compound; symmetry; case; theory; remark; calculated VBM–CBM gap [eV]; experiment
(110) Al₈Cu₂Co₃ surface; Cmmm, No. 65; 6.5 Å film; r²SCAN+rVV10; -; 0.00; -
K₂N₂Cl; -; (010)-oriented film, about 8 Å thick (on the ordered crystal's own axes); PBEsol; -; 0.00; -
(112̄0) CsHSe surface; R3m, No. 160; 11.2 Å film; PBEsol; -; 2.73; -
SrAs; Immm, No. 71; -; rev-vdW-DF2; -; 0.00; -
BaSiSe₃; C2/m, No. 12; -; r2SCAN; -; 2.57; -
(100) Ir₂Fe surface; C2/m, No. 12; 9.3 Å film; HSE06; not the ground state; 0.00; -
Al₂Ag₂STe₃; C2, No. 5; -; PBEsol; -; 1.10; -
Ir₂V; I4₁/amd, No. 141; -; optB88-vdW; -; 0.00; -
(001) Bi₂SnBa₂ surface; Immm, No. 71; 5.1 Å film; HISS; -; 0.00; -
Sb2S2Te; R3m; sheet, 3 layers; PBEsol+D3(BJ)-ATM; -; 0.00; -
(100) Ga₂PdPtCa surface; P4/nmm, No. 129; 6.1 Å film; HISS; -; 0.00; -
(001) InPdSr surface; Pnma, No. 62; 8.5 Å film; HSE06; -; 0.00; -
Bi₂Sc₂Sb₂Te₉; Cm, No. 8; ultrathin sheet, 2 layers; HSE03; -; 1.09; -
(010) InBiO₃ surface; Pna2₁, No. 33; 5.6 Å film; r2SCAN; -; 3.05; -
AuCaSr₂; Pnma, No. 62; -; N12-SX; -; 0.00; -
(100) Ir₂SrSi₂ surface; P4/nmm, No. 129; 4.1 Å film; SCAN+rVV10; -; 0.00; -
Sn₈AgAu₆; R3̄, No. 148; -; HISS; -; 0.00; -
(100) Fe₂Ge surface; I4/mmm, No. 139; 7.6 Å film; HSE06; -; 0.00; -
(112̄0) Cu₂AgNi surface; R3m, No. 160; 3.9 Å film; PBEsol+DMFT; -; 0.00; -
(010) SnS surface; P2₁2₁2₁, No. 19; 14.8 Å film; HISS; -; 1.79; bulk SnS (herzenbergite, Pnma): band gap = 1.1 eV (indirect)
RbTl2F7; Cmmm; (100) surface, 3.4 Å film; HSE06; -; 3.97; -
(101) CuAg₉ surface; P4/m, No. 83; 10.1 Å film; HSE12; -; 0.00; -
GaCo₅; C2/m, No. 12; -; HSE06; -; 0.00; -
FeNbS₅; P2₁/m, No. 11; -; HSE06; -; 0.00; -
(110) ZnRuZr₂ surface; P4/mmm, No. 123; 6.9 Å film; HISS; -; 0.00; -
alpha-SnSe; -; -; PBE0; -; 1.85; band gap = 0.9 eV (orthorhombic)
PtLa₃Te₂; I4/mmm, No. 139; -; HSE06; -; 0.00; -
Hf₂CN; P4/nmm, No. 129; -; HSE03+SOC; -; 0.00; -
Cs4KH5; -; (11-20) film, about 9 Å thick (on the ordered crystal's own axes); PBEsol; -; 2.16; -
(112̄0) In₂O₃ surface; R3̄, No. 148; 11.1 Å film; HSE06; -; 2.41; bulk In2O3 (Ia-3): optical gap = 3.7 eV
(010) Co₃Si surface; Cmcm, No. 63; 11.0 Å film; BLYP; -; 0.00; bulk Co3Si (phase not stated): band gap = 0 eV (metallic, no gap)
(112̄0) RuRbF₆ surface; R3̄m, No. 166; 11.7 Å film; SOGGA; -; 0.99; -